[DFT (r2SCAN)] Cu1 O12 Sr4 W2 Zn1 (P4/m) (remark: without LO-TO splitting): highest optical phonon frequency at Γ = 846 cm^-1